Calculations on intermetallic Ba4PdCuZn2 in P-6m2 with optB88-vdW (remark: doubtful: it includes the strain energy of another functional's geometry) yield an E_f of -0.34 eV per atom.

With DFT-r2SCAN, we obtain for In4BP4Sb in Imm2 an E_f of -0.04 eV per atom.

With vdW-DF2, we obtain for Ga3InN2As2 in Cmm2 (remark: doubtful: it includes the strain energy of another functional's geometry) an E_f of 0.01 eV per atom.

With rev-vdW-DF2, we obtain for 1T-TiS2 an E_f of -1.47 eV per atom. As measured, it has a formation enthalpy of -97.3 kcal/mol (α, 298 K).

With SOGGA, we obtain for intermetallic Ta3Mn7FeAl in P3m1 an E_f of -0.29 eV per atom.

With MACE-MPA-0 (machine-learned potential), we obtain for Ag3Cd2BiO6 in C2/m an E_f of -0.83 eV per atom.

With MACE-MPA-0 (machine-learned potential), we obtain for In2ZnPdIr2Hf3 in Amm2 an E_f of -0.65 eV per atom.

With DFT-r2SCAN, we obtain for Ta6PdGa in Pm-3 an E_f of -0.13 eV per atom.

With DFT-HSE06, we obtain for intermetallic Ti2W2Cu3 in P3m1 an E_f of 0.15 eV per atom.

With DFT-PBEsol, we obtain for the gold tin phosphide Au2SnP2 in P-3m1 an E_f of 0.10 eV per atom.

With DFT-PBEsol, we obtain for ZrTiS4 in I-4 an E_f of -1.12 eV per atom.

Calculations on intermetallic TiMo6Cr in Cmmm with SevenNet-0 (machine-learned potential) yield an E_f of -0.09 eV per atom.

Calculations on Mg2BeHg9S6Te6 in Cm with DFT-r2SCAN yield an E_f of -0.38 eV per atom.

Calculations on Ge2ZrSnO6 in Pm with MS1 yield an E_f of -1.96 eV per atom.

With DFT-r2SCAN, we obtain for the yttrium platinum zinc oxide Y2PtZnO6 in R-3 an E_f of -2.45 eV per atom.

With DFT-PBEsol, we obtain for intermetallic TaTi2W3Al2 in C2 an E_f of -0.13 eV per atom.